Calculated properties

Crystal & System & Functional & Remark & net GPC (Co, 200 °C) [atoms/nm²] & net GPC (Si, 200 °C) [atoms/nm²] \\
\hline
thermal CoSi2 ALD with [Co(acac)2] as the precursor followed by SiHCl3 and then H2 as co-reactants on the mixed Co–Si termination of CoSi2(110) & doses: 10 Pa for 2 s then 100 Pa for 10 s then 100 Pa for 10 s, with 5 s purges, acac: acetylacetonate & a mean-field microkinetic model on RPBE//rev-vdW-DF2 (worse than guessing on published processes) & this model missed its lab check; the model has no sink for the precursor's carbon, so any that stays limits growth; some by-products' volatility is assumed; saturation is unsure, as dense layers rebuild the surface; no growth of CoSi2; that may be false, as this functional puts deposition too far uphill; not yet steady & -0.0062 & -0.013 \\